B2GP-PLYP-D3(BJ)//ωB97X-D3(BJ) predicts that the electron-attachment-induced cleavage of vapor-phase MoO(NH2)2 into neutral Mo(NH2)2 and the atomic oxygen anion (remark: not checked against measurements; a ground state's spin is unsure) has a thermochemical threshold E_th(0 K) of 5.44 eV.
PBE0-D3(BJ)//ωB97X-D3(BJ) predicts that the gas-phase dissociative ionization e⁻ + Hf(OMe)4(OH2) → Hf(OMe)3(OH2)⁺ + OCH3 + 2 e⁻ (remark: not checked against measurements) has a thermochemical threshold E_th(0 K) of 9.36 eV.
ωB97M-V//ωB97X-D3(BJ) gives the gas-phase dissociative ionization e⁻ + Sn(NHMe)(NEtMe) → Sn(NEtMe) + NHMe⁺ (rearranged) + 2 e⁻ (remark: not checked against measurements) a thermochemical threshold E_th(0 K) of 8.83 eV.
PBE0-D3(BJ)//ωB97X-D3(BJ) predicts that gas-phase formation of a rearranged OCH2CF3⁺ ion via e⁻ + GaCl2(OCH2CF3) → GaCl2 + OCH2CF3⁺ + 2e⁻ (remark: not checked against measurements) has a thermochemical threshold E_th(0 K) of 11.50 eV.
B2GP-PLYP-D3(BJ)//ωB97X-D3(BJ) gives the gas-phase dissociative electron attachment e⁻ + Se(tBu)Cl → SeCl + tBu⁻ (remark: not checked against measurements) a thermochemical threshold E_th(0 K) of 2.67 eV.
B2GP-PLYP-D3(BJ)//ωB97X-D3(BJ) gives the gas-phase dissociative electron attachment e⁻ + SiF2(OSiMe3) → SiF(OSiMe3) + F⁻ (remark: not checked against measurements) a thermochemical threshold E_th(0 K) of 1.24 eV.
PBE0-D3(BJ)//ωB97X-D3(BJ) gives the gas-phase dissociative electron attachment e⁻ + SiMe(OMe)3 → Si(OMe)3⁻ + CH3 (remark: not checked against measurements) a thermochemical threshold E_th(0 K) of 2.69 eV.
r²SCAN-D4//ωB97X-D3(BJ) predicts that the electron-attachment-induced cleavage of vapor-phase RuOF3 into neutral RuOF2 and the atomic fluorine anion (remark: not checked against measurements) has a thermochemical threshold E_th(0 K) of 0.19 eV.
r²SCAN-D4//ωB97X-D3(BJ) predicts that the gas-phase dissociative ionization e⁻ + SiEt2Cl → SiEt2 + Cl⁺ + 2 e⁻ (remark: not checked against measurements) has a thermochemical threshold E_th(0 K) of 17.15 eV.
PBE0-D3(BJ)//ωB97X-D3(BJ) predicts that the gas-phase dissociative ionization e⁻ + Al(CH2SiMe3)Cl2 → AlCl2 + CH2SiMe3⁺ (rearranged) + 2 e⁻ (remark: not checked against measurements) has a thermochemical threshold E_th(0 K) of 9.93 eV.
ωB97M-V//ωB97X-D3(BJ) predicts that the gas-phase DEA reaction IrOBr + e⁻ → IrBr⁻ + O (remark: not checked against measurements; a ground state's spin is unsure) has a thermochemical threshold E_th(0 K) of 2.98 eV.
r²SCAN-D4//ωB97X-D3(BJ) predicts that the gas-phase dissociative electron attachment e⁻ + GaCpMe2 → GaMe2 + Cp⁻ (remark: not checked against measurements) has a thermochemical threshold E_th(0 K) of 1.14 eV.